Calculated properties

| compound | space group | system | theory | remark | result |
|---|---|---|---|---|---|
| La2Ru3Ge5 | Ibam, no. 72 | conduction electrons | HSE06 + spin-orbit coupling | - | S at carrier concentration 1e+18 cm⁻³ and T = 300 K 21 μV/K; S at carrier concentration 1e+19 cm⁻³ and T = 300 K 20 μV/K; S at carrier concentration 1e+20 cm⁻³ and T = 300 K 0 μV/K; S at carrier concentration 1e+21 cm⁻³ and T = 300 K -21 μV/K |
| WO3 (tungstic oxide) | P2_1/c, no. 14 | free holes | HSE06 + spin-orbit coupling | - | S at carrier concentration 1e+18 cm⁻³ and T = 300 K 717 μV/K; S at carrier concentration 1e+19 cm⁻³ and T = 300 K 519 μV/K; S at carrier concentration 1e+20 cm⁻³ and T = 300 K 322 μV/K; S at carrier concentration 1e+21 cm⁻³ and T = 300 K 134 μV/K |
| Cd2P2O7 (cadmium diphosphate) | P-1, no. 2 | free holes | HSE06 + spin-orbit coupling | - | S at carrier concentration 1e+18 cm⁻³ and T = 300 K 657 μV/K; S at carrier concentration 1e+19 cm⁻³ and T = 300 K 459 μV/K; S at carrier concentration 1e+20 cm⁻³ and T = 300 K 264 μV/K; S at carrier concentration 1e+21 cm⁻³ and T = 300 K 102 μV/K |
| NH4In(HPO3)2 | P63mc | holes | r²SCAN + spin-orbit coupling | - | S at carrier concentration 1e+18 cm⁻³ and T = 300 K 643 μV/K; S at carrier concentration 1e+19 cm⁻³ and T = 300 K 445 μV/K; S at carrier concentration 1e+20 cm⁻³ and T = 300 K 247 μV/K; S at carrier concentration 1e+21 cm⁻³ and T = 300 K 65 μV/K |
| Y3TaO7 | Cmcm, no. 63 | free holes | HSE06 + spin-orbit coupling | - | S at carrier concentration 1e+18 cm⁻³ and T = 300 K 574 μV/K; S at carrier concentration 1e+19 cm⁻³ and T = 300 K 377 μV/K; S at carrier concentration 1e+20 cm⁻³ and T = 300 K 189 μV/K; S at carrier concentration 1e+21 cm⁻³ and T = 300 K 66 μV/K |
| Ca3ZnO4 | P4/mmm, no. 123 | free holes | r²SCAN + spin-orbit coupling | - | S at carrier concentration 1e+18 cm⁻³ and T = 300 K 738 μV/K; S at carrier concentration 1e+19 cm⁻³ and T = 300 K 540 μV/K; S at carrier concentration 1e+20 cm⁻³ and T = 300 K 343 μV/K; S at carrier concentration 1e+21 cm⁻³ and T = 300 K 154 μV/K |
| Sr3Ga3Ge2TaO14 | P321, no. 150 | conduction electrons | HSE06 + spin-orbit coupling | - | S at carrier concentration 1e+18 cm⁻³ and T = 300 K -393 μV/K; S at carrier concentration 1e+19 cm⁻³ and T = 300 K -203 μV/K; S at carrier concentration 1e+20 cm⁻³ and T = 300 K -64 μV/K |
| NaLi2BP2O8 | P-1, no. 2 | free holes | HSE06 + spin-orbit coupling | - | S at carrier concentration 1e+18 cm⁻³ and T = 300 K 677 μV/K; S at carrier concentration 1e+19 cm⁻³ and T = 300 K 479 μV/K; S at carrier concentration 1e+20 cm⁻³ and T = 300 K 283 μV/K; S at carrier concentration 1e+21 cm⁻³ and T = 300 K 110 μV/K |
| BaCaZnP2 | Cmc2_1, no. 36 | free holes | HSE06 + spin-orbit coupling | - | S at carrier concentration 1e+18 cm⁻³ and T = 300 K 478 μV/K; S at carrier concentration 1e+19 cm⁻³ and T = 300 K 289 μV/K; S at carrier concentration 1e+20 cm⁻³ and T = 300 K 141 μV/K; S at carrier concentration 1e+21 cm⁻³ and T = 300 K 36 μV/K |
| K3ZnH5 | I4/mcm, no. 140 | free holes | HSE06 + spin-orbit coupling | - | S at carrier concentration 1e+18 cm⁻³ and T = 300 K 611 μV/K; S at carrier concentration 1e+19 cm⁻³ and T = 300 K 414 μV/K; S at carrier concentration 1e+20 cm⁻³ and T = 300 K 229 μV/K; S at carrier concentration 1e+21 cm⁻³ and T = 300 K 102 μV/K |
| TlSb4F13 | I-4, no. 82 | conduction electrons | r²SCAN + spin-orbit coupling | - | S at carrier concentration 1e+18 cm⁻³ and T = 300 K -551 μV/K; S at carrier concentration 1e+19 cm⁻³ and T = 300 K -354 μV/K; S at carrier concentration 1e+20 cm⁻³ and T = 300 K -172 μV/K; S at carrier concentration 1e+21 cm⁻³ and T = 300 K -73 μV/K |
| SiSe2 (silicon(IV) selenide) | I4/mcm, no. 140 | free holes | HSE06 + spin-orbit coupling | - | S at carrier concentration 1e+18 cm⁻³ and T = 300 K 543 μV/K; S at carrier concentration 1e+19 cm⁻³ and T = 300 K 346 μV/K; S at carrier concentration 1e+20 cm⁻³ and T = 300 K 163 μV/K; S at carrier concentration 1e+21 cm⁻³ and T = 300 K 55 μV/K |
| YPS | Pnma, no. 62 | free holes | r²SCAN + spin-orbit coupling | The undoped crystal's own electrons and holes change the coefficient by 10 μV/K or more up to 10¹⁹ per cm³ at 600 K and up to 10²⁰ at 900 K, and the second set's often at heavier doping and lower temperature too. Those values, of which some even have their sign reversed, hang on the gap, and on giving electrons and holes the same relaxation time. r2SCAN usually makes a gap too narrow. HSE06 gives these bands a gap of 0.89 eV | S at carrier concentration 1e+18 cm⁻³ and T = 300 K 597 μV/K; S at carrier concentration 1e+19 cm⁻³ and T = 300 K 400 μV/K; S at carrier concentration 1e+20 cm⁻³ and T = 300 K 211 μV/K; S at carrier concentration 1e+21 cm⁻³ and T = 300 K 79 μV/K |
| Ba2Ca2BiAsO | I4mm, no. 107 | conduction electrons | r²SCAN + spin-orbit coupling | The undoped crystal's own electrons and holes change the coefficient by 10 μV/K or more up to 10¹⁹ per cm³ at 600 K and up to 10¹⁹ at 900 K, and the second set's often at heavier doping and lower temperature too. Those values hang on the gap, and on giving electrons and holes the same relaxation time. r2SCAN usually makes a gap too narrow. HSE06 gives these bands a gap of 0.39 eV | S at carrier concentration 1e+18 cm⁻³ and T = 300 K -309 μV/K; S at carrier concentration 1e+19 cm⁻³ and T = 300 K -139 μV/K; S at carrier concentration 1e+20 cm⁻³ and T = 300 K -47 μV/K |
| Ba2CuO2Br | R-3m | electrons | r²SCAN + spin-orbit coupling | - | S at carrier concentration 1e+18 cm⁻³ and T = 300 K -604 μV/K; S at carrier concentration 1e+19 cm⁻³ and T = 300 K -407 μV/K; S at carrier concentration 1e+20 cm⁻³ and T = 300 K -218 μV/K; S at carrier concentration 1e+21 cm⁻³ and T = 300 K -72 μV/K |
| ordered HgGeAs0.5P1.5 | C2, no. 5 | conduction electrons | r²SCAN + spin-orbit coupling | The undoped crystal's own electrons and holes change the coefficient by 10 μV/K or more up to 10¹⁸ per cm³ at 600 K and up to 10¹⁸ at 900 K, and the second set's often at heavier doping and lower temperature too. Those values hang on the gap, and on giving electrons and holes the same relaxation time. r2SCAN usually makes a gap too narrow. HSE06 gives these bands a gap of 0.49 eV | S at carrier concentration 1e+18 cm⁻³ and T = 300 K -83 μV/K; S at carrier concentration 1e+19 cm⁻³ and T = 300 K -34 μV/K |
| NbIrSn | F-43m, no. 216 | conduction electrons | HSE06 + spin-orbit coupling | - | S at carrier concentration 1e+18 cm⁻³ and T = 300 K -437 μV/K; S at carrier concentration 1e+19 cm⁻³ and T = 300 K -244 μV/K; S at carrier concentration 1e+20 cm⁻³ and T = 300 K -88 μV/K; S at carrier concentration 1e+21 cm⁻³ and T = 300 K -28 μV/K |
| wurtzite InN | P63mc | electrons | HSE06 + spin-orbit coupling | - | S at carrier concentration 1e+18 cm⁻³ and T = 300 K -164 μV/K; S at carrier concentration 1e+19 cm⁻³ and T = 300 K -52 μV/K |
| pyrite-type cadmium peroxide | - | conduction electrons | r²SCAN + spin-orbit coupling | - | S at carrier concentration 1e+18 cm⁻³ and T = 300 K -725 μV/K; S at carrier concentration 1e+19 cm⁻³ and T = 300 K -526 μV/K; S at carrier concentration 1e+20 cm⁻³ and T = 300 K -327 μV/K; S at carrier concentration 1e+21 cm⁻³ and T = 300 K -121 μV/K |
| ordered W0.25Mo0.75Te0.5S1.5 | P-6m2, no. 187 | conduction electrons | r²SCAN + spin-orbit coupling | The undoped crystal's own electrons and holes change the coefficient by 10 μV/K or more up to 10²⁰ per cm³ at 300 K, up to 10²⁰ at 600 K and up to 10²¹ at 900 K, and the second set's often at heavier doping and lower temperature too. Those values, of which some even have their sign reversed, hang on the overlap, and on giving electrons and holes the same relaxation time. r2SCAN can close a real gap | S at carrier concentration 1e+18 cm⁻³ and T = 300 K 20 μV/K; S at carrier concentration 1e+19 cm⁻³ and T = 300 K 19 μV/K; S at carrier concentration 1e+20 cm⁻³ and T = 300 K -1 μV/K; S at carrier concentration 1e+21 cm⁻³ and T = 300 K -25 μV/K |
| monoclinic barium bismuth oxide | C2/m, no. 12 | conduction electrons | r²SCAN + spin-orbit coupling | The undoped crystal's own electrons and holes change the coefficient by 10 μV/K or more up to 10¹⁸ per cm³ at 300 K, up to 10¹⁹ at 600 K and up to 10²⁰ at 900 K, and the second set's often at heavier doping and lower temperature too. Those values hang on the gap, and on giving electrons and holes the same relaxation time. r2SCAN usually makes a gap too narrow. HSE06 gives these bands a gap of 0.59 eV | S at carrier concentration 1e+18 cm⁻³ and T = 300 K -319 μV/K; S at carrier concentration 1e+19 cm⁻³ and T = 300 K -190 μV/K; S at carrier concentration 1e+20 cm⁻³ and T = 300 K -70 μV/K |
| C16H8Cl2Cu2N4O2 | P-1 | electrons | r²SCAN + spin-orbit coupling | The undoped crystal's own electrons and holes change the coefficient by 10 μV/K or more up to 10¹⁹ per cm³ at 300 K, up to 10²⁰ at 600 K and up to 10²¹ at 900 K, and the second set's often at heavier doping and lower temperature too. Those values, of which some even have their sign reversed, hang on the gap, and on giving electrons and holes the same relaxation time. r2SCAN usually makes a gap too narrow. HSE06 gives these bands a gap of 0.80 eV; The electrons are so heavy that they may hop rather than move in bands, which the calculation assumes | S at carrier concentration 1e+18 cm⁻³ and T = 300 K -96 μV/K; S at carrier concentration 1e+19 cm⁻³ and T = 300 K -346 μV/K; S at carrier concentration 1e+20 cm⁻³ and T = 300 K -270 μV/K; S at carrier concentration 1e+21 cm⁻³ and T = 300 K -74 μV/K |
| γ-tellurium(IV) oxide | P2_12_12_1, no. 19 | free holes | r²SCAN + spin-orbit coupling | - | S at carrier concentration 1e+18 cm⁻³ and T = 300 K 697 μV/K; S at carrier concentration 1e+19 cm⁻³ and T = 300 K 499 μV/K; S at carrier concentration 1e+20 cm⁻³ and T = 300 K 302 μV/K; S at carrier concentration 1e+21 cm⁻³ and T = 300 K 118 μV/K |
| YBiO3 | C2/m, no. 12 | conduction electrons | HSE06 + spin-orbit coupling | - | S at carrier concentration 1e+18 cm⁻³ and T = 300 K -540 μV/K; S at carrier concentration 1e+19 cm⁻³ and T = 300 K -343 μV/K; S at carrier concentration 1e+20 cm⁻³ and T = 300 K -160 μV/K; S at carrier concentration 1e+21 cm⁻³ and T = 300 K -47 μV/K |